Computed values

Ca2La3YO8 (calcium lanthanum yttrium oxide) (Amm2) by MACE-MPA-0 (machine-learned potential) (remark: without LO-TO splitting) -> highest optical phonon frequency at Γ 701 1/cm
C12H4Br4O2 (P2_1/c), under 4 GPa by r2SCAN+D3(BJ) (remark: without LO-TO splitting) -> highest optical phonon frequency at Γ 3236 1/cm
ordered CdS0.5Se0.5, 2D sheet by PET-OMat-S (machine-learned potential) (remark: without LO-TO splitting) -> highest optical phonon frequency at Γ 222 1/cm
LiBi4Ta3O14 (lithium bismuth tantalum oxide) (C2/c) by PBEsol (remark: without LO-TO splitting) -> highest optical phonon frequency at Γ 857 1/cm
Ni3CoGeSi3 (R3) by PBEsol (remark: without LO-TO splitting) -> highest optical phonon frequency at Γ 384 1/cm
Ca2MgAuN (calcium magnesium gold nitride) (P4/mmm) by LDA (remark: without LO-TO splitting) -> highest optical phonon frequency at Γ 552 1/cm
Co-Zn-Al compound Co4ZnAl3 (P4/mmm) by HSE06 (remark: without LO-TO splitting) -> highest optical phonon frequency at Γ 436 1/cm
LiIr2CuO6 (lithium iridium copper oxide) (R3) by MACE-MPA-0 (machine-learned potential) (remark: without LO-TO splitting) -> highest optical phonon frequency at Γ 576 1/cm
Ir-Ni compound Ir5Ni3 (Cmmm) by SevenNet-0 (machine-learned potential) (remark: without LO-TO splitting) -> highest optical phonon frequency at Γ 215 1/cm
Ga2Li2SiS6 (Cc) by PBEsol (remark: without LO-TO splitting) -> highest optical phonon frequency at Γ 576 1/cm
Zr-Ti-Cd-Ag compound Zr4Ti4CdAg3 (I4mm) by SevenNet-l3i5 (machine-learned potential) (remark: without LO-TO splitting) -> highest optical phonon frequency at Γ 213 1/cm
Sc-Fe-Al-Ga compound Sc2FeAl4Ga2 (I4/mmm) by PBEsol (remark: without LO-TO splitting) -> highest optical phonon frequency at Γ 381 1/cm
BaSr3Zr4O12 (barium strontium zirconium oxide) (P-42m) by rigid-ion Morse (force field) (remark: without LO-TO splitting) -> highest optical phonon frequency at Γ 945 1/cm
YTa7O19 (yttrium tantalum oxide) (P-6c2) by PBEsol (remark: without LO-TO splitting) -> highest optical phonon frequency at Γ 974 1/cm
SnNi2La2SiAs2 (P4mm) by PBEsol (remark: without LO-TO splitting) -> highest optical phonon frequency at Γ 361 1/cm
Rh-Ni-Cu-Al compound RhNiCuAl (Pmmm) by PET-OMat-S (machine-learned potential) (remark: without LO-TO splitting) -> highest optical phonon frequency at Γ 347 1/cm
Ni-Au-Cu-Sn compound Ni8AuCuSn2 (P3m1) by MACE-MPA-0 (machine-learned potential) (remark: without LO-TO splitting) -> highest optical phonon frequency at Γ 212 1/cm
Mg2ScVO6 (magnesium scandium vanadium oxide) (R3) by SevenNet-l3i5 (machine-learned potential) (remark: without LO-TO splitting) -> highest optical phonon frequency at Γ 695 1/cm
SrFe2O6 (strontium iron oxide) (P6_3/mcm) by N12 (remark: not the ground state; without LO-TO splitting) -> highest optical phonon frequency at Γ 672 1/cm
Fe2Sr3O4Br2 (I4/mmm) by PET-OMat-S (machine-learned potential) (remark: without LO-TO splitting) -> highest optical phonon frequency at Γ 486 1/cm
Fe-Hg compound Fe5Hg (Cmmm) by MACE-MPA-0 (machine-learned potential) (remark: without LO-TO splitting) -> highest optical phonon frequency at Γ 274 1/cm
Zr2Co3NiSi4 (P-4m2) by PET-OMat-S (machine-learned potential) (remark: without LO-TO splitting) -> highest optical phonon frequency at Γ 486 1/cm
CdBaAsF (P4/nmm), lattice parameters set to BaCdSbF values by r²SCAN (remark: without LO-TO splitting) -> highest optical phonon frequency at Γ 225 1/cm
Na-Ba-Hg-Bi compound NaBaHgBi (F-43m) by PBEsol (remark: without LO-TO splitting) -> highest optical phonon frequency at Γ 121 1/cm